Simulation summary

Calculations on a free-standing (101) film of 8 cation layers cut from polar orthorhombic (Pca21) ZrO2 (polar axis c, with 3 × (O replaced by 2 F) on each face per 37 Å² cell) with r²SCAN+rVV10 (remark: not checked against measurements; it may have no barrier to the lower form; only metastable) yield a vacuum level of the positively polarized surface relative to the negatively polarized surface of -1.05 eV and an ionisation energy change ΔIE from the bare film (bulk band-edge reference, two-face average) of 2.58 eV.
With PBEsol on r²SCAN+rVV10 geometries, we obtain for a polar o-phase (Pca21) Hf0.5Zr0.5O2 (101) film with 8 layers of metal ions and vacuum on both sides (polar axis c, Hf and Zr in alternate planes, 1×2 cell, with 3 × (OH⁻ added on the positive face and H⁺ added on the negative face) per 74 Å² cell) (remark: not checked against measurements; sensitive to the arrangement of H) a vacuum level of the positively polarized surface relative to the negatively polarized surface of 0.89 eV.
With PBEsol on r²SCAN+rVV10 geometries, we obtain for a free-standing (011) film of 8 cation layers cut from polar orthorhombic (Pca21) HfO2 (polar axis c, with 3 NH3 taken up on each face per 37 Å² cell) (remark: not checked against measurements; some molecules are loosely bound and turn easily; sensitive to the arrangement of H) a vacuum level of the positively polarized surface relative to the negatively polarized surface of -0.99 eV.